Simulation summary

At the RPBE level, Re diffusion in the Ru bulk (remark: the same calculation in r2SCAN missed its lab check) shows a diffusion barrier of the Re_RuV_Ru pair of 2.28 eV.